First-principles data

Task: estimate the r2SCAN result for a neutral In antisite on the Sb site (site 2 of 2) in In2PSb (P3m1) (32-atom cell, from the pure elements) (remark: doubtful).
Answer: formation energy 1.05 eV

Task: estimate the LDA result for a neutral Y-on-Zn antisite in Y2ZnS4 (Fd-3m) (28-atom cell, from the pure elements) (remark: doubtful: it includes the strain energy of another functional's geometry).
Answer: formation energy -2.98 eV

Q: What does PET-OMAD-S (machine-learned potential) give for a neutral In antisite on the As site in GaIn2P2As (P3m1) (24-atom cell, from the pure elements)?
A: The formation energy is 1.91 eV.

Task: estimate the PET-OMat-S (machine-learned potential) result for a neutral Cl vacancy in K2BrCl (P4/mmm) (32-atom cell, from the pure elements).
Answer: formation energy 3.94 eV

Q: What does PBE give for a neutral N vacancy (site 4 of 8) in ScB7N8 (Cm) (48-atom cell, from the pure elements) (remark: doubtful: it includes the strain energy of another functional's geometry)?
A: The formation energy is 5.75 eV.

Q: What does PBEsol give for a neutral Sb vacancy in Mo6GaSb (Pm-3) (32-atom cell, from the pure elements) (remark: doubtful: it includes the strain energy of another functional's geometry)?
A: The formation energy is 1.61 eV.

Task: estimate the PBE result for a neutral Re vacancy in rhenium nitride tetrachloride (I4) (24-atom cell, from the pure elements) (remark: doubtful: it includes the strain energy of another functional's geometry).
Answer: formation energy 5.38 eV

Q: What does PBE give for a neutral Zn vacancy (site 1 of 2) in Mg2CdZnO4 (P1) (32-atom cell, from the pure elements)?
A: The formation energy is 5.77 eV.

Q: What does PBEsol give for a neutral Sc vacancy in Ag2ScLi2 (C2/m) (30-atom cell, from the pure elements)?
A: The formation energy is 0.96 eV.

Task: estimate the BLYP result for a neutral Ge-on-Zr antisite in ZrTiGe2 (Pmma) (32-atom cell, from the pure elements) (remark: doubtful: it includes the strain energy of another functional's geometry).
Answer: formation energy 2.51 eV

Q: What does MACE-MPA-0 (machine-learned potential) give for a neutral S vacancy in a sheet of In2SeS (36-atom cell, from the pure elements)?
A: The formation energy is 2.42 eV.

Q: What does rVV10 give for a neutral S vacancy (site 3 of 4) in ZrHf3S8 (P-3m1) (36-atom cell, from the pure elements)?
A: The formation energy is 4.09 eV.

Task: estimate the PBE+D3(BJ) result for a neutral C vacancy (site 2 of 5) in C5Si (P3m1) (under +0.75% of biaxial strain in the (0001) plane ({111} on the underlying cubic axes), 54-atom cell, Si-rich) (remark: doubtful: it includes the strain energy of another functional's geometry).
Answer: formation energy 0.78 eV

Q: What does PET-OMat-S (machine-learned potential) give for a neutral S-on-Sb antisite in CoSbS (P213) (24-atom cell, from the pure elements)?
A: The formation energy is 0.41 eV.

Q: What does PBE+D3 give for the neutral S self-interstitial in Sb2SSeI2 (Pmn2_1) (24-atom cell, from the pure elements) (remark: doubtful: it includes the strain energy of another functional's geometry)?
A: The formation energy is 1.35 eV.

Q: What does MACE-MPA-0 (machine-learned potential) give for a neutral Cu antisite on the Sb site in CuMgSb (I-4m2) (under -1.5% of biaxial strain in the (001) plane, 24-atom cell, from the pure elements)?
A: The formation energy is 1.33 eV.

Q: What does PET-OMAD-S (machine-learned potential) give for a neutral H interstitial in MoWTe4 (P2_1/m) (24-atom cell, from the pure elements) (remark: doubtful: it includes the strain energy of another functional's geometry)?
A: The formation energy is 0.34 eV.

Task: estimate the LDA result for a neutral N interstitial in Si4N4SeO (Cm) (30-atom cell, from the pure elements) (remark: doubtful: it includes the strain energy of another functional's geometry).
Answer: formation energy 3.77 eV

Q: What does PBEsol give for a neutral Hf vacancy in cadmium hafnate (R3c) (70-atom cell, from the pure elements)?
A: The formation energy is 16.83 eV.

Q: What does PBE+D3(BJ) give for a neutral Al vacancy in AlGaO3 (R32) (40-atom cell, from the pure elements) (remark: doubtful: it includes the strain energy of another functional's geometry)?
A: The formation energy is 12.38 eV.

Task: estimate the MACE-MPA-0+D3(BJ) (machine-learned potential) result for a neutral S antisite on the Se site (site 1 of 7) in Al8Se7S (Cm) (32-atom cell, from the pure elements).
Answer: formation energy -0.40 eV

Task: estimate the PET-MAD-S 1.6 (machine-learned potential) result for a neutral Si antisite on the C site in CSi7 (Amm2) (32-atom cell, C-rich).
Answer: formation energy -1.89 eV

Q: What does PBE+D3(BJ) give for the neutral W self-interstitial in Mo3WSe8 (Pmm2) (24-atom cell, from the pure elements)?
A: The formation energy is 3.98 eV.

Task: estimate the MACE-MPA-0 (machine-learned potential) result for a neutral Se vacancy (site 2 of 3) in a sheet of Mo3SSe3Te2 (27-atom cell, from the pure elements).
Answer: formation energy 2.66 eV

Task: estimate the PBE+D3(BJ) result for a neutral H interstitial in AlGaMgO4 (Imma) (28-atom cell, from the pure elements) (remark: doubtful: it includes the strain energy of another functional's geometry).
Answer: formation energy 3.26 eV

Task: estimate the PBE result for a neutral F interstitial in BiAu2SbTe4 (P1) (32-atom cell, from the pure elements).
Answer: formation energy -2.21 eV

Q: What does SevenNet-l3i5+D3(BJ) (machine-learned potential) give for a neutral Zr vacancy (4-fold site) in Zr2N2O (P21/m) (40-atom cell, from the pure elements)?
A: The formation energy is 10.49 eV.

Task: estimate the vdW-DF-cx result for a neutral Te vacancy (next to 6 Ge) in GaGe2SbTe5 (P3m1) (36-atom cell, from the pure elements) (remark: doubtful: it includes the strain energy of another functional's geometry).
Answer: formation energy 1.56 eV

Task: estimate the PET-MAD-S 1.6 (machine-learned potential) result for a neutral S vacancy in Janus PtSSe (27-atom cell, from the pure elements) (remark: doubtful: it includes the strain energy of another functional's geometry).
Answer: formation energy 1.91 eV

Q: What does PBE+D3(BJ) give for a neutral H vacancy in HAlO2 (Cmc21) (under +0.8% of biaxial strain in the (010) plane, 32-atom cell, from the pure elements)?
A: The formation energy is 3.10 eV.

Q: What does PBE+D3(BJ) give for a neutral Se vacancy (site 2 of 3) in Ga4Se3S (P3m1) (under +2% of biaxial strain in the (0001) plane, 32-atom cell, from the pure elements)?
A: The formation energy is 3.00 eV.

Task: estimate the r2SCAN result for a neutral Mg vacancy in magnesite (magnesium carbonate) (R-3c) (40-atom cell, from the pure elements).
Answer: formation energy 10.19 eV